Calculated properties

r2SCAN+U run on FeNa2O3 (Fdd2) finished: magnetization M = 0.0 μ_B/atom
PBE0 run on GeSiH2Cl6 (Pmn21) finished: magnetization M = 0.0 μ_B/atom
PBEsol run on RuFeTi2B2 (Pmn21) finished: magnetization M = 0.0 μ_B/atom
r2SCAN run on AuIrVTa5 (Pmm2) finished: magnetization M = 0.1 μ_B/atom
HSE06 run on BaSrScTaO6 (I-4) finished: magnetization M = 0.0 μ_B/atom
PBE run on Ta4GaTe4Se4 (F-43m) finished: magnetization M = 0.0 μ_B/atom
r2SCAN+rVV10 run on AgKTe (P-6m2) finished: magnetization M = 0.0 μ_B/atom
PBE run on SrVTe3 (P63/mmc) finished: magnetization M = 0.2 μ_B/atom
r2SCAN+U run on Mn2Na3SbO6 (C2/m) finished: magnetization M = 0.0 μ_B/atom
r2SCAN run on Co2KSb2 (I4/mmm) finished: magnetization M = 0.7 μ_B/atom
r2SCAN run on CdClF (P31m) finished: magnetization M = 0.0 μ_B/atom
r2SCAN run on lithium niobate (LiNbO3) (Fmm2) finished: magnetization M = 0.0 μ_B/atom
r2SCAN run on In3LiAs2Se2 (P-4m2) finished: magnetization M = 0.0 μ_B/atom
r2SCAN run on CuNiMo2P4 (P-3m1) finished: magnetization M = 0.0 μ_B/atom
r2SCAN+U run on Ni8Sr8O23 (P1) finished: magnetization M = 0.0 μ_B/atom
PBE run on Pd2RuSc3Y3 (P-62m) finished: magnetization M = 0.0 μ_B/atom
r2SCAN+U run on TaMoO4 (P-421m) finished: magnetization M = 0.0 μ_B/atom
PBE run on cubic hafnium monoboride finished: magnetization M = 0.0 μ_B/atom
PBE run on LiPrPtSn (F-43m) (remark: 4f moments left out) finished: magnetization M = 0.0 μ_B/atom
r2SCAN+rVV10 run on Y5Si3Te12 (P2/m) finished: magnetization M = 0.0 μ_B/atom
r2SCAN+rVV10 run on NbAg2KSe4 (Ama2) finished: magnetization M = 0.0 μ_B/atom
HSEsol run on K2Li2TiS4 (P42/mcm) finished: magnetization M = 0.0 μ_B/atom
HSEsol run on cubic tin telluride finished: magnetization M = 0.0 μ_B/atom
HSE06 run on 2H-copper indium oxide (P63/mmc) finished: magnetization M = 0.0 μ_B/atom